Simulation summary

r2SCAN+DMFT at 600 K run on Ni₁₂O₁₃ in R3̄, #148, double counting: following, bands: r2scan, kelvin: 600 finished: change in resistivity ρ on lowering the assumed scattering rate from Γ to Γ/10 = 8 %, S²σ (paramagnetic, DMFT, T = 600 K) = 7.5 μW/(cm K²), electronic contribution to the thermal conductivity of the paramagnetic phase at 600 K (DMFT) = 2.6 W/mK
HSE06 with spin-orbit coupling run on SiSe in Cmcm finished: SOC-induced band gap narrowing (HSE06) = 0.00 eV
r2SCAN+rVV10 run on BeAl₂Se₄ in I4̄2m, #121 finished: magnetization M = 0.0 Bohr magnetons per atom
r2SCAN+U run on Ba₃CdCo₂O₆ in C2, #5 (remark: without scattering by spins) finished: κph,a (300 K, r2SCAN+U BTE) = 1.22 W/mK, b-axis lattice thermal conductivity κl at T = 300 K from Boltzmann transport theory at the r²SCAN+U level = 1.40 W/mK, κL along c at 300 K (r2SCAN+U, phonon BTE) = 1.39 W/mK, maximum directional κL at 300 K from the r2SCAN+U phonon Boltzmann transport equation = 1.40 W/mK, average lattice thermal conductivity of the isotopically pure crystal at 300 K (BTE, r2SCAN+U) = 1.34 W/mK
r2SCAN+U with the gap of HSE06, with independent particles run on Ni₄TaNb₄Sb₃O₂₄ in P1̄, #2 finished: film extinction coefficient at 193 nm = 1.17, real part of the film's complex refractive index at 193 nm = 2.28
r²SCAN run on WAl₂C₂O in R3m, #160 finished: mean atomic volume = 11 Å3/atom
r²SCAN run on Ca₄AuTe₃ in Pm3̄m, #221 finished: magnetization M = 0.1 Bohr magnetons per atom
phonons alone in r2SCAN, at 300 K run on Li₂BC₉ in Amm2, #38 finished: mean free path of conduction electrons at 300 K with the r2SCAN meta-GGA = 32.8 nm